Simulation summary

1. ZrC in Fm-3m, Li atom occupying a Zr lattice site: DFT-r2SCAN (remark: not checked against measurements) heat of solution of lithium (references: bulk Li and bulk Zr) 6.30 eV
2. TiSi₂ in Cmcm, N at an interstitial site, most favorable position, N surrounded by 3 Si and 2 Ti atoms, supplied by NH₃ decomposition with H₂ evolution: PBEsol on rescaled r2SCAN geometries (remark: not checked against measurements) dissolution energy neglecting zero-point vibrations 2.18 eV, impurity solution energy after r2SCAN zero-point correction 1.78 eV
3. TaN in P-6m2, Ir atom occupying a Ta lattice site: RPBE on r2SCAN geometries (remark: not checked against measurements; may not be converged with the cell's size) heat of solution of iridium (references: bulk Ir and bulk Ta) 4.64 eV
4. TiN in Fm-3m, Ca atom occupying a Ti lattice site, chemical potentials bounded by the elemental phases or spontaneous vacancy formation, competing compounds not considered: optB86b-vdW on r2SCAN geometries (remark: not checked against measurements) dissolution energy of Ca from bulk Ca (Ti-rich) 1.23 eV, dissolution energy of Ca from bulk Ca (N-rich) -1.29 eV
5. NbAl₃ in I4/mmm, Cl at a vacancy trap on the Nb sublattice, Cl uptake from HCl with H₂ evolution, at a site bordered by 8 Al, counting the cost of creating the vacancy by moving one Nb to its elemental phase: DFT-r2SCAN (remark: not checked against measurements) dissolution energy neglecting zero-point vibrations 4.22 eV, ZPE-corrected solution energy 4.21 eV
6. NbSi₂ in P6₂22, Ag atom occupying a Nb lattice site: DFT-r2SCAN (remark: not checked against measurements) heat of solution of silver (references: bulk Ag and bulk Nb) 4.10 eV
7. interstitially incorporated W in amorphous HfO₂, charge state +1, EF at midgap, averaged over the lowest-energy site of each cell: DFT-r2SCAN (remark: not checked against measurements; a learned potential made the glass; an electronic state is unsure; the glass settled further in some cells) solution energy referenced to bulk W 3.61 eV, solution energy (atomic W reference) -4.32 eV
8. amorphous silicon oxycarbide with 9% C and without H, containing one interstitial Ir atom, charge state -1, EF at midgap, averaged over the lowest-energy site of each cell: DFT-r2SCAN (remark: not checked against measurements; the glass is a bond-switching model; the glass settled further in some cells) solution energy referenced to bulk Ir 3.82 eV, solution energy (atomic Ir reference) -3.28 eV
9. extra Ir atom in amorphous SiO₂ with one OH group per six Si, charge 0 e, most stable site in each amorphous cell, cell-averaged: DD-PBE0 on r2SCAN geometries (remark: not checked against measurements; the glass is a bond-switching model) solution energy (atomic Ir reference) -1.95 eV
10. IrSi in Pnma, Ta atom occupying a Si lattice site, chemical potentials bounded by the elemental phases or spontaneous vacancy formation, competing compounds not considered: optB86b-vdW on r2SCAN geometries (remark: not checked against measurements) dissolution energy of Ta from bulk Ta (Ir-rich) -0.18 eV, dissolution energy of Ta from bulk Ta (Si-rich) 1.12 eV
11. an extra Ni atom in amorphous Al3O3N, charge +2, Fermi level at mid-gap, mean over cells' lowest sites: r2SCAN+rVV10 on r2SCAN geometries (remark: not checked against measurements; a learned potential made the glass; the glass settled further in some cells) solution energy referenced to bulk Ni 2.23 eV, solution energy (atomic Ni reference) -2.62 eV
12. Ni₂Si in Pnma, Pt at an interstitial site: DFT-r2SCAN (remark: not checked against measurements; it pushes an atom of Ni off its site) solution energy of Pt relative to bulk Pt 3.04 eV
13. Al in Fm-3m, substitutional Be: optB86b-vdW on r2SCAN geometries (remark: not checked against measurements) solution energy of Be relative to bulk Be 0.64 eV
14. NiSi in Pnma, Os atom occupying a Si lattice site, chemical potentials bounded by the elemental phases or spontaneous vacancy formation, competing compounds not considered: DFT-r2SCAN (remark: not checked against measurements) dissolution energy of Os from bulk Os (Ni-rich) 2.20 eV, dissolution energy of Os from bulk Os (Si-rich) 3.15 eV
15. CoSi2 in Fm-3m, Ca on Co's site: RPBE on r2SCAN geometries (remark: not checked against measurements) heat of solution of calcium (references: bulk Ca and bulk Co) 4.73 eV
16. Mo₂C in Pbcn, Mn atom occupying a C lattice site: DFT-r2SCAN (remark: not checked against measurements) Mn impurity formation energy, referenced to bulk Mn and diamond 4.68 eV